When the reaction cyclo[C(CH3)(CHC(CH3)(O))OSi]* → SiC(CH3)(CHC(CH3)(O))(O)* on Rh(100) is calculated with harmonic transition-state theory on optB88-vdW//rev-vdW-DF2 (remark: the same calculation in rev-vdW-DF2 missed its lab check on barriers; further bonds break past the saddle), the decadic logarithm of the forward rate coefficient in s⁻¹ at 200 °C is -10.3, the decadic logarithm of the forward rate coefficient in s⁻¹ at 300 °C is -6.3, the decadic logarithm of the forward rate coefficient in s⁻¹ at 400 °C is -3.5 and the log₁₀ of the backward rate constant kb (s⁻¹) at 300 °C is 8.9.